formula; symmetry; system; method; remark; result
VTi2Se4Te2; No. 12; -; PBEsol+DMFT; -; "largest screened d-shell local moment in the paramagnetic phase 1.259 μB; max. instantaneous d moment 2.127 μB; quasiparticle mass enhancement 1/Z 1.913"
Sc2CoAg; No. 123; -; PBEsol+DMFT; -; "largest screened d-shell local moment in the paramagnetic phase 0.431 μB; max. instantaneous d moment 1.488 μB; quasiparticle mass enhancement 1/Z 1.423"
Mn2Pt3; I4/mmm; -; PBEsol+DMFT; not the ground state; "largest screened d-shell local moment in the paramagnetic phase 3.829 μB; max. instantaneous d moment 3.953 μB"
CuSiSO2; Pmc21; -; PBEsol+DMFT; -; "largest screened d-shell local moment in the paramagnetic phase 0.049 μB; max. instantaneous d moment 0.386 μB; quasiparticle mass enhancement 1/Z 1.022"
CuAl2-type iron digermanide; -; at 9 GPa; PBEsol+DMFT; -; "largest screened d-shell local moment in the paramagnetic phase 0.782 μB; max. instantaneous d moment 1.812 μB; quasiparticle mass enhancement 1/Z 2.293"
LaCoNiP2; No. 119; +2% biaxial strain in the (001) plane, other dimensions held; PBEsol+DMFT; -; "largest screened d-shell local moment in the paramagnetic phase 0.468 μB; max. instantaneous d moment 1.454 μB; quasiparticle mass enhancement 1/Z 1.449"
LaV2Si2C; No. 123; -; PBEsol+DMFT; -; "largest screened d-shell local moment in the paramagnetic phase 0.342 μB; max. instantaneous d moment 1.826 μB; quasiparticle mass enhancement 1/Z 1.363"
Ti2Se; No. 194; -; PBEsol+DMFT; -; "largest screened d-shell local moment in the paramagnetic phase 0.129 μB; max. instantaneous d moment 1.631 μB; quasiparticle mass enhancement 1/Z 1.213"
1T-titanium diselenide; No. 164; -1.2% uniaxial strain along [1-100]; PBEsol+DMFT; -; "largest screened d-shell local moment in the paramagnetic phase 0.012 μB; max. instantaneous d moment 1.474 μB; quasiparticle mass enhancement 1/Z 1.098"
Co2Al2Ge; P-3m1; -; PBEsol+DMFT; -; "largest screened d-shell local moment in the paramagnetic phase 0.125 μB; max. instantaneous d moment 1.331 μB; quasiparticle mass enhancement 1/Z 1.298"
Hf2TiS3Se3; No. 156; -; PBEsol+DMFT; -; "largest screened d-shell local moment in the paramagnetic phase 0.000 μB; max. instantaneous d moment 1.432 μB"
Mn2FeSn; No. 216; -; PBEsol+DMFT; -; "largest screened d-shell local moment in the paramagnetic phase 3.470 μB; max. instantaneous d moment 3.640 μB"
VPt; No. 123; -; PBEsol+DMFT; -; "largest screened d-shell local moment in the paramagnetic phase 0.343 μB; max. instantaneous d moment 1.944 μB; quasiparticle mass enhancement 1/Z 1.395"
PdZnF4; No. 82; -; PBEsol+DMFT; doubtful: the run may have ended in a false, metastable or unconverged electronic or spin state; "largest screened d-shell local moment in the paramagnetic phase 1.841 μB; max. instantaneous d moment 1.882 μB"
TaVGa; Imma; -; PBEsol+DMFT; -; "largest screened d-shell local moment in the paramagnetic phase 0.248 μB; max. instantaneous d moment 1.865 μB; quasiparticle mass enhancement 1/Z 1.167"
Ba2CuAuO4; No. 123; -3% biaxial strain in the (100) plane, other dimensions held; PBEsol+DMFT; -; "largest screened d-shell local moment in the paramagnetic phase 0.089 μB; max. instantaneous d moment 0.743 μB; quasiparticle mass enhancement 1/Z 1.026"
V4MoAl; No. 123; -; PBEsol+DMFT; -; "largest screened d-shell local moment in the paramagnetic phase 0.273 μB; max. instantaneous d moment 1.951 μB; quasiparticle mass enhancement 1/Z 1.267"
TiCoSi; No. 189; -; PBEsol+DMFT; -; "largest screened d-shell local moment in the paramagnetic phase 0.173 μB; max. instantaneous d moment 1.608 μB; quasiparticle mass enhancement 1/Z 1.292"
CaNi4O8; No. 166; -0.5% uniaxial strain along [0001]; PBEsol+DMFT; -; "largest screened d-shell local moment in the paramagnetic phase 1.770 μB; max. instantaneous d moment 1.838 μB"
Zr2NiAl8; No. 123; -; PBEsol+DMFT; -; "largest screened d-shell local moment in the paramagnetic phase 0.030 μB; max. instantaneous d moment 0.935 μB; quasiparticle mass enhancement 1/Z 1.013"
PtPd2Cd; No. 123; -; PBEsol+DMFT; -; "largest screened d-shell local moment in the paramagnetic phase 0.042 μB; max. instantaneous d moment 0.629 μB; quasiparticle mass enhancement 1/Z 1.036"
BaTiP2; No. 166; -; PBEsol+DMFT; -; "largest screened d-shell local moment in the paramagnetic phase 0.000 μB; max. instantaneous d moment 1.474 μB; quasiparticle mass enhancement 1/Z 1.055"
cupric sulfide; No. 131; -; PBEsol+DMFT; -; "largest screened d-shell local moment in the paramagnetic phase 0.013 μB; max. instantaneous d moment 0.384 μB; quasiparticle mass enhancement 1/Z 1.005"
VWPt2; No. 65; -; PBEsol+DMFT; -; "largest screened d-shell local moment in the paramagnetic phase 0.384 μB; max. instantaneous d moment 1.903 μB; quasiparticle mass enhancement 1/Z 1.236"